Calculated properties

Ni2SiO4 (space group Fd-3m), Li substituting for Ni, 1 in 8 by r2SCAN+rVV10 -> substitution energy E_sub -1.16 eV
RhTeBr, S substituting for Br in a sheet, 1 in 12 by r2SCAN meta-GGA -> substitution energy E_sub 1.08 eV
VMn3Te8, point defect Cr_Mn in a sheet, 1 in 9 by HSE06 hybrid DFT (remark: doubtful: it includes the strain energy of another functional's geometry) -> substitution energy E_sub -0.06 eV
Hf2Zr3Se7Te3 (space group P1), Sb substituting for Se (site 4 of 7), 1 in 14 by HSE06+D3(BJ) -> substitution energy E_sub 2.46 eV
InGaZnO4 (space group #160), point defect Nb_Zn, 1 in 4 by DFT (PBEsol) (remark: doubtful) -> substitution energy E_sub 0.57 eV
BaMg6Sn2 (space group #123), point defect Al_Mg (14-fold site), 1 in 24 by HSE06 hybrid DFT (remark: doubtful) -> substitution energy E_sub 0.29 eV
CaCu2O3 (space group #59), point defect Cl_O (4-fold site), 1 in 24 by r2SCAN meta-GGA -> substitution energy E_sub 2.05 eV
PtPdSi (space group #129), point defect In_Si, 1 in 8 by r2SCAN meta-GGA -> substitution energy E_sub 0.39 eV
AlB2-type NbB2 (space group #191), point defect Cu_Nb, 1 in 8 by r2SCAN meta-GGA -> substitution energy E_sub 3.00 eV
Cs2AsBr5 (space group #107), point defect Ba_Cs, 1 in 8 by HSE06 hybrid DFT (remark: doubtful: a missing or small moment may come from starting with too little spin, or none) -> substitution energy E_sub -0.31 eV
Sc4Ir7Ge6 (space group #229), point defect W_Sc, 1 in 8 by SevenNet-0 (machine-learned potential) -> substitution energy E_sub 2.48 eV
Nb3S4 (space group #164), point defect Sb_Nb (site 1 of 2), 1 in 12 by rVV10 -> substitution energy E_sub 3.99 eV